Simulation summary

crystal & space group & system & functional & remark & result \\
\hline
CuAu-type CuInSe$_{2}$ & - & +3% biaxial strain in the (001) plane, other dimensions held & DFT (PBEsol) & - & E$_{strain}$ 16.63 meV atom⁻¹; mean in-plane stress σ$_{∥}$ (positive = tensile) 3.550 GPa \\
BaNiO2 & Cmcm & +3.6% shear strain between [001] and [010] & rigid-ion Morse (force field) & doubtful: it relaxed to a cell whose proportions differ from the given one's by over 8% & E$_{strain}$ 2.240 meV atom⁻¹; tangential stress 1.165 GPa \\
ZnS & P3m1 & +2% biaxial strain in the (10-10) plane, other dimensions held & PET-MAD-S 1.6 (machine-learned potential) & - & E$_{strain}$ 8.363 meV atom⁻¹; mean in-plane stress σ$_{∥}$ (positive = tensile) 3.261 GPa \\
SrCdBiF & P4/nmm & +2% uniaxial strain along [110] & PET-OMat-S (machine-learned potential) & - & E$_{strain}$ 1.004 meV atom⁻¹; σ$_{uniaxial}$ (tensile > 0) 0.625 GPa \\
Ag$_{2}$CdGeS$_{4}$ & I-4 & +2.25% biaxial strain in the (001) plane & MACE-MPA-0 (machine-learned potential) & - & E$_{strain}$ 2.902 meV atom⁻¹; mean in-plane stress σ$_{∥}$ (positive = tensile) 0.877 GPa \\
Ta$_{2}$PtPd & Cmmm & +1.5% biaxial strain in the (001) plane & optB88-vdW & doubtful & E$_{strain}$ 10.03 meV atom⁻¹ \\
Hf$_{2}$ZrS$_{2}$Se$_{4}$ & C2/m & -3% biaxial strain in the (001) plane & r2SCAN+D3(BJ) & - & E$_{strain}$ 11.98 meV atom⁻¹; mean in-plane stress σ$_{∥}$ (positive = tensile) -2.802 GPa \\
InGa3P2Sb2 & Pm & -3% uniaxial strain along [100] & HSE06 hybrid DFT & - & E$_{strain}$ 9.285 meV atom⁻¹; σ$_{uniaxial}$ (tensile > 0) -3.889 GPa \\
33R-SiC & R3m & -0.5% biaxial strain in the (11-20) plane & Tersoff (force field) & - & E$_{strain}$ 0.877 meV atom⁻¹; mean in-plane stress σ$_{∥}$ (positive = tensile) -2.893 GPa \\
RbSiH$_{2}$ & C2 & +1% biaxial strain in the (100) plane & MS0 & - & E$_{strain}$ 0.240 meV atom⁻¹; mean in-plane stress σ$_{∥}$ (positive = tensile) 0.197 GPa \\
MgZnO$_{2}$ & P-4m2 & -1.5% biaxial strain in the (001) plane & r2SCAN meta-GGA & - & E$_{strain}$ 1.973 meV atom⁻¹; mean in-plane stress σ$_{∥}$ (positive = tensile) -1.823 GPa \\
CsK$_{2}$TlCl$_{4}$ & P2/m & +0.8% biaxial strain in the (001) plane & DFT (PBEsol) & - & E$_{strain}$ 0.276 meV atom⁻¹; mean in-plane stress σ$_{∥}$ (positive = tensile) 0.166 GPa \\
Ga$_{2}$SeS & R3m & +1% uniaxial strain along [1-100] & r2SCAN+D3(BJ) & - & E$_{strain}$ 0.734 meV atom⁻¹; σ$_{uniaxial}$ (tensile > 0) 1.018 GPa \\
In7N2P4As & R3m & -2.25% uniaxial strain along [11-20] & DFT (PBEsol) & - & E$_{strain}$ 3.000 meV atom⁻¹; σ$_{uniaxial}$ (tensile > 0) -1.733 GPa \\
Ga3AlPAs3 & Pmm2 & -1.5% biaxial strain in the (001) plane & DFT (PBEsol) & - & E$_{strain}$ 3.802 meV atom⁻¹; mean in-plane stress σ$_{∥}$ (positive = tensile) -1.876 GPa \\
HfSSe & P3m1 & -2.4% biaxial strain in the (0001) plane & rVV10 & - & E$_{strain}$ 13.31 meV atom⁻¹; mean in-plane stress σ$_{∥}$ (positive = tensile) -3.715 GPa \\
MgCu$_{2}$SiS$_{4}$ & Pmn2$_{1}$ & +1.5% biaxial strain in the (001) plane & DFT-LDA & - & E$_{strain}$ 3.748 meV atom⁻¹; mean in-plane stress σ$_{∥}$ (positive = tensile) 2.253 GPa \\
InGaBP3 & P63mc & -3% biaxial strain in the (0001) plane & GAM & - & E$_{strain}$ 21.19 meV atom⁻¹; mean in-plane stress σ$_{∥}$ (positive = tensile) -6.086 GPa \\
InBN$_{2}$ & P-4m2 & +1.5% uniaxial strain along [001] & MS2 & - & E$_{strain}$ 2.373 meV atom⁻¹; σ$_{uniaxial}$ (tensile > 0) 5.191 GPa \\
tetragonal AgGaS$_{2}$ & - & -1.5% biaxial strain in the (001) plane & optB88-vdW & - & E$_{strain}$ 1.658 meV atom⁻¹; mean in-plane stress σ$_{∥}$ (positive = tensile) -0.838 GPa \\
KTaO3 & Pm-3m & +2.4% uniaxial strain along [001], other dimensions held & SevenNet-l3i5 (machine-learned potential) & - & E$_{strain}$ 8.932 meV atom⁻¹; σ$_{uniaxial}$ (tensile > 0) 8.758 GPa \\
Ga$_{2}$Al$_{3}$N$_{5}$ & I4/mmm & +3.6% shear strain between [110] and [001] & DFT (PBEsol) & - & E$_{strain}$ 9.342 meV atom⁻¹; tangential stress 9.495 GPa \\
AlB$_{3}$P$_{4}$ & Cm & +0.8% biaxial strain in the (010) plane & AM05 & - & E$_{strain}$ 1.815 meV atom⁻¹; mean in-plane stress σ$_{∥}$ (positive = tensile) 2.614 GPa \\
AlBP$_{2}$ & P-4m2 & -1% biaxial strain in the (001) plane & MS2 & - & E$_{strain}$ 2.340 meV atom⁻¹; mean in-plane stress σ$_{∥}$ (positive = tensile) -2.354 GPa \\